DFT results

With PET-OMAD-S+D3(BJ) (machine-learned potential), we obtain for ordered In₀.₂₅Ga₀.₇₅Te₀.₂₅Se₀.₂₅S₀.₅ in P3m1 (remark: doubtful: the cell and its end members may not have kept one structure) an energy of mixing from In4TeSeS2 and Ga4TeSeS2 in the P3m1 structure of 5.398 meV/atom.

Calculations on ordered In₀.₆₂₅Ga₀.₃₇₅Te₀.₂₅Se₀.₂₅S₀.₅ in P3m1 with r²SCAN+D3(BJ)-ATM (remark: doubtful: the cell and its end members may not have kept one structure) yield an energy of mixing from In4TeSeS2 and Ga4TeSeS2 in the P3m1 structure of 17.85 meV/atom.